[r2SCAN+rVV10] Ag2Fe3Cl13 in P1: largest atomic moment = 3.67 μB, magnetisation = 0.32 T, lead of parallel spins over the best other order = 39 meV per magnetic atom
[DFT-r2SCAN] Fe2IrNiPt in Cm: largest atomic moment = 3.22 μB, magnetisation = 1.50 T, size of the spin polarisation at Fermi level = 48 %, lead of parallel spins over the best other order = 61.6 meV per magnetic atom
[r2SCAN+U+rVV10] CoPO3F in P63mc: largest atomic moment = 2.65 μB, magnetisation = 0.00 T, lead of parallel spins over the best other order = -3 meV per magnetic atom
[DFT-r2SCAN] F6Fe2Li in C2: largest atomic moment = 3.77 μB, magnetisation = 0.35 T, size of the spin polarisation at Fermi level = 60 %, lead of parallel spins over the best other order = -16 meV per magnetic atom
[DFT-r2SCAN] CuFeF4 in I4/mcm: largest atomic moment = 3.71 μB, magnetisation = 0.00 T, size of the spin polarisation at Fermi level = 0.0 %
[DFT-r2SCAN] Ca3Mn5O12 in R3: largest atomic moment = 4.11 μB, magnetisation = 0.00 T, lead of parallel spins over the best other order = -33 meV per magnetic atom
[DFT-r2SCAN] CGeLa3 in P4/mmm: largest atomic moment = 0.14 μB, magnetisation = 0.09 T, size of the spin polarisation at Fermi level = 83 %, lead of parallel spins over the best other order = 21.3 meV per magnetic atom
[DFT-r2SCAN] PdF2 in Pbca: largest atomic moment = 1.32 μB, magnetisation = 0.00 T, lead of parallel spins over the best other order = -136 meV per magnetic atom